DFT results

Q: What does DFT-r2SCAN give for LiCuMgS2 (space group Pccm)?
A: The energy separation between the two highest valence bands is 0.18 eV.

Task: estimate the r2SCAN+rVV10 result for Ba3AsP2 (space group P-62m).
Answer: energy separation between the two highest valence bands 0.00 eV

Q: What does DFT-r2SCAN give for Rb2KAsO4 (space group I-42m)?
A: The energy separation between the two highest valence bands is 0.12 eV.

Q: What does r2SCAN+rVV10 give for GaTeSe2 (space group Pm)?
A: The energy separation between the two highest valence bands is 0.55 eV.

Q: What does DFT-r2SCAN give for fluorite hafnia?
A: The energy separation between the two highest valence bands is 1.43 eV.

Q: What does DFT-r2SCAN give for CsCdHfF7 (space group Cmcm)?
A: The energy separation between the two highest valence bands is 0.00 eV.

Q: What does DFT-r2SCAN give for NaIn2F7 (space group Cmmm)?
A: The energy separation between the two highest valence bands is 0.03 eV.

Q: What does r2SCAN+rVV10 give for C14H15Cl2HgN3 (space group P-1)?
A: The energy separation between the two highest valence bands is 0.02 eV.

Task: estimate the r2SCAN+rVV10 result for C12H13FO4 (space group P21).
Answer: energy separation between the two highest valence bands 0.00 eV

Task: estimate the r2SCAN+rVV10 result for C10H5ClO3 (space group P-1).
Answer: energy separation between the two highest valence bands 0.21 eV

Task: estimate the DFT-r2SCAN result for NaSr3Be3(BO3)3F4 (space group R3m).
Answer: energy separation between the two highest valence bands 0.37 eV

Q: What does DFT-r2SCAN give for Cu3N (space group Pm-3m)?
A: The energy separation between the two highest valence bands is 0.00 eV.

Task: estimate the r2SCAN+rVV10 result for TlAg3ZrSe4 (space group P-43m).
Answer: energy separation between the two highest valence bands 0.00 eV

Q: What does DFT-r2SCAN give for Na2PrHoS4 (space group P2/m)?
A: The energy separation between the two highest valence bands is 0.00 eV.

Task: estimate the DFT-r2SCAN result for KTa3O6(TeO3)2 (space group Pbcm).
Answer: energy separation between the two highest valence bands 0.00 eV

Task: estimate the DFT-r2SCAN result for Al2SiO5 (space group Pm).
Answer: energy separation between the two highest valence bands 0.09 eV

Task: estimate the DFT-r2SCAN result for YNbO2(TeO3)2 (space group Cmce).
Answer: energy separation between the two highest valence bands 0.00 eV

Task: estimate the r2SCAN+rVV10 result for C10H11F4N3O6 (space group C2).
Answer: energy separation between the two highest valence bands 0.01 eV

Task: estimate the r2SCAN+rVV10 result for SrAgBiS3 (space group P21/m).
Answer: energy separation between the two highest valence bands 0.21 eV

Task: estimate the DFT-r2SCAN result for Bi(CO3)F (space group P-62m).
Answer: energy separation between the two highest valence bands 0.00 eV

Task: estimate the r2SCAN+rVV10 result for LiInSn2Br6 (space group R3).
Answer: energy separation between the two highest valence bands 0.75 eV

Task: estimate the DFT-r2SCAN result for Y3AlO6 (space group Cmc21).
Answer: energy separation between the two highest valence bands 0.14 eV

Task: estimate the DFT-r2SCAN result for Na3WO4F (space group Pnma).
Answer: energy separation between the two highest valence bands 0.00 eV

Task: estimate the r2SCAN+rVV10 result for C5H5BClNO2 (space group P21/c).
Answer: energy separation between the two highest valence bands 0.00 eV